Computed values

We ran rev-vdW-DF2 on the dissociation step *CH3C(O)CC(CH3)O → *CH3C(C)O + *CH3CO on the (111) facet of Ir and found that its TS bond distance of the cleaving C–C bond is 1.90 Å, its TS imaginary mode frequency with a frozen slab (absolute value) is 371 cm-1, its q_ads(TS), net Bader charge is -0.84 e and its ΔE_ZPE‡ for the forward reaction is -0.09 eV.
We ran rev-vdW-DF2 on the dissociation step *CHCCHCC → *CHCCH + *C2 on the (110) facet of Mo (remark: the barrier may be too low, as DFT didn't follow the whole path) and found that its TS bond distance of the cleaving C–C bond is 2.06 Å, its TS imaginary mode frequency with a frozen slab (absolute value) is 126 cm-1, its q_ads(TS), net Bader charge is -2.78 e and its ΔE_ZPE‡ for the forward reaction is -0.07 eV.
When the reaction cyclo[C(C(C)(CH2))CCC(CH2)CHCH]* → cyclo[C(CC)CCC(CH2)CHCH]* + CH2* on Ru(10-15) is calculated with rev-vdW-DF2, the TS bond distance of the cleaving C–C bond is 2.13 Å, the TS imaginary mode frequency with a frozen slab (absolute value) is 383 cm-1, the q_ads(TS), net Bader charge is -1.78 e and the ΔE_ZPE‡ for the forward reaction is -0.08 eV.
We ran rev-vdW-DF2 on the dissociation step *CHCO → *CH + *CO on the (211) facet of Rh and found that its TS bond distance of the cleaving C–C bond is 1.64 Å, its TS imaginary mode frequency with a frozen slab (absolute value) is 283 cm-1, its q_ads(TS), net Bader charge is -0.44 e and its ΔE_ZPE‡ for the forward reaction is -0.06 eV.